Computed values

Compound; Space group; System; Functional; Result
PbSn2ZnSe4 (lead tin zinc selenide); No. 10; -; DFT-r2SCAN; DOS near E_F (about ±0.2 eV) 0.068 states/eV per atom
AlB2-type TaB2; No. 191; uniaxially strained by +3.6% along [11-20], zero transverse strain; DFT-PBEsol; "DOS near E_F (about ±0.2 eV) 0.340 states/eV per atom; average Fermi velocity 8.477 10⁵ m/s; strain energy per atom 20.59 meV/atom; uniaxial stress (+ tensile, − compressive) 19.32 GPa"
intermetallic Nb8Fe; No. 69; at 2 GPa; DFT-PBEsol; DOS near E_F (about ±0.2 eV) 0.964 states/eV per atom
intermetallic Zr2TiBi; No. 63; -0.75% uniaxial deformation along [001]; WC; DOS near E_F (about ±0.2 eV) 1.088 states/eV per atom
Ba2RuFeO6 (barium ruthenium iron oxide); No. 225; +0.75% uniaxial deformation along [111]; DFT-PBEsol; "DOS near E_F (about ±0.2 eV) 0.701 states/eV per atom; spin polarisation near the Fermi level 60.17 %; highest spin moment of any atom 3.710 μ_B; strain energy per atom -4.133 meV/atom; uniaxial stress (+ tensile, − compressive) 1.462 GPa"
intermetallic Sr3Hg2Sn2; No. 71; -; DFT-r2SCAN; DOS near E_F (about ±0.2 eV) 0.411 states/eV per atom
Sc2TiInO6 (scandium titanium indium oxide); No. 146; at 6 GPa; DFT-PBEsol; "DOS near E_F (about ±0.2 eV) 0.406 states/eV per atom; spin polarisation near the Fermi level 76.15 %; highest spin moment of any atom 0.650 μ_B"
Rh4Zn3As (rhodium zinc arsenide); No. 139; using the Rh4Zn3Sb cell parameters; DFT-PBEsol; DOS near E_F (about ±0.2 eV) 0.289 states/eV per atom